{"compound": "monoclinic LuO6Sr2W", "space_group": "C2/m", "system": "O(i)^{0} center, 30 atoms per supercell", "method": "DFT (r2SCAN)", "N(E) within ~0.4 eV of EF [states/eV per atom]": 0.205}
{"compound": "monoclinic Ag4Ca3Mg7", "space_group": "C2/m", "method": "DFT (PBEsol)", "N(E) within ~0.4 eV of EF [states/eV per atom]": 0.532}
{"compound": "tetragonal In5PdZr", "space_group": "P4/mmm", "system": "V(Pd)^{0} center, 28 atoms per supercell", "method": "AM05", "N(E) within ~0.4 eV of EF [states/eV per atom]": 0.484}
{"compound": "YHf2Rh3", "space_group": "P4/mmm", "system": "neutral Rh vacancy (13-fold site), 24-atom cell", "method": "DFT (r2SCAN)", "N(E) within ~0.4 eV of EF [states/eV per atom]": 0.681}
{"compound": "Au2Cu2Sn3Bi", "space_group": "P3m1", "system": "neutral C interstitial, 32-atom cell", "method": "hybrid DFT (HSE06)", "N(E) within ~0.4 eV of EF [states/eV per atom]": 0.335}
{"compound": "hexagonal ordered Cu3In0.5Ga0.5", "space_group": "P-6m2", "system": "Pd(Cu) center (site 1 of 2), sublattice concentration 1/36", "method": "HISS", "N(E) within ~0.4 eV of EF [states/eV per atom]": 0.225}
{"compound": "rhombohedral Cu2NiSr", "space_group": "R3m", "system": "C(i)^{0} center, 32 atoms per supercell", "method": "DFT (r2SCAN)", "N(E) within ~0.4 eV of EF [states/eV per atom]": 0.500}
{"compound": "Ag3Cu4", "space_group": "I4/mmm", "system": "Pt substituting for Ag (12-fold site), 1 in 15", "method": "DFT (r2SCAN)", "N(E) within ~0.4 eV of EF [states/eV per atom]": 0.276}
{"compound": "tetragonal PtTa2", "space_group": "I4/mcm", "method": "DFT (r2SCAN)", "N(E) within ~0.4 eV of EF [states/eV per atom]": 0.677, "G_VRH [GPa]": 113.2, "Hill-averaged Young's modulus [GPa]": 295.3, "elastic stiffness constant C11 [GPa]": 393.8, "elastic stiffness constant C12 [GPa]": 211.5, "elastic stiffness constant C13 [GPa]": 134.7}
{"compound": "tetragonal CaLa3Pd12", "space_group": "P4/mmm", "method": "DFT (PBEsol)", "N(E) within ~0.4 eV of EF [states/eV per atom]": 0.513}
{"compound": "Mn3Co2Pt3Ni4", "space_group": "P4mm", "method": "hybrid DFT (HSE06)", "N(E) within ~0.4 eV of EF [states/eV per atom]": 0.382, "spin polarization around the Fermi energy [%]": -26.72, "maximum local spin moment [μ_B]": 4.226}
{"compound": "trigonal Hf3RhSb2Zr3", "space_group": "P31m", "system": "Sc(Hf) center, sublattice concentration 1/9", "method": "DFT (PBEsol)", "N(E) within ~0.4 eV of EF [states/eV per atom]": 0.773}
{"compound": "orthorhombic ordered RuCl2.5I0.5", "space_group": "Amm2", "system": "V(Cl)^{0} center (site 2 of 3), 32 atoms per supercell", "method": "HSE06+D3(BJ)", "N(E) within ~0.4 eV of EF [states/eV per atom]": 0.303}
{"compound": "monoclinic Al3CuNi2", "space_group": "P2_1/m", "system": "V(Cu)^{0} center, 24 atoms per supercell", "method": "DFT (PBEsol)", "N(E) within ~0.4 eV of EF [states/eV per atom]": 0.320}
{"compound": "D022 Al3Ti", "space_group": "I4/mmm", "method": "optB88-vdW", "N(E) within ~0.4 eV of EF [states/eV per atom]": 0.467}
{"compound": "hexagonal ordered Ti2Sn0.5Si0.5N", "space_group": "P-6m2", "system": "C(N) center, sublattice concentration 1/8", "method": "DFT-LDA", "N(E) within ~0.4 eV of EF [states/eV per atom]": 0.559}
{"compound": "hexagonal MoP3TaW", "space_group": "P-6m2", "system": "Zr(Ta) center (site 1 of 2), sublattice concentration 1/6", "method": "DFT (r2SCAN)", "N(E) within ~0.4 eV of EF [states/eV per atom]": 0.405}
{"compound": "cubic Co2Ta", "space_group": "Fd-3m", "system": "In(Co) center, sublattice concentration 1/16", "method": "HSEsol", "remark": "doubtful: the cell isn't fully relaxed", "N(E) within ~0.4 eV of EF [states/eV per atom]": 0.521, "spin polarization around the Fermi energy [%]": 10.23, "net magnetic moment of the simulation cell (spin only) [μ_B]": 35.04, "maximum local spin moment [μ_B]": 2.254}
{"compound": "Zr6PtGe2", "space_group": "P31m", "system": "neutral Zr vacancy (11-fold site), 27-atom cell", "method": "hybrid DFT (HSE06)", "N(E) within ~0.4 eV of EF [states/eV per atom]": 0.778}
{"compound": "brownmillerite-type AlCa2MnO5", "method": "HISS", "N(E) within ~0.4 eV of EF [states/eV per atom]": 0.000, "maximum local spin moment [μ_B]": 3.457}
{"compound": "orthorhombic AlGa2Ir6Zn3", "space_group": "Cmmm", "method": "optB88-vdW", "N(E) within ~0.4 eV of EF [states/eV per atom]": 0.271}
{"compound": "trigonal PdScSi", "space_group": "P31m", "system": "Sc(i)^{0} center, 27 atoms per supercell", "method": "optB88-vdW", "N(E) within ~0.4 eV of EF [states/eV per atom]": 0.466}
{"compound": "monoclinic Co2IrNi3W2", "space_group": "Pm", "method": "hybrid DFT (HSE06)", "remark": "doubtful: the cells may be in different spin or electronic states, so their differences needn't come from the stated change", "N(E) within ~0.4 eV of EF [states/eV per atom]": 0.451, "mixing energy relative to WIr2Co and WNi2Co in the Ama2 structure [meV/atom]": 56.26}
{"compound": "Y2FeIr4P3", "space_group": "C222", "system": "Ru substituting for Ir (site 2 of 3), 1 in 12", "method": "hybrid DFT (HSE06)", "N(E) within ~0.4 eV of EF [states/eV per atom]": 0.241, "spin polarization around the Fermi energy [%]": -18.34, "net magnetic moment of the simulation cell (spin only) [μ_B]": 8.097, "maximum local spin moment [μ_B]": 3.104}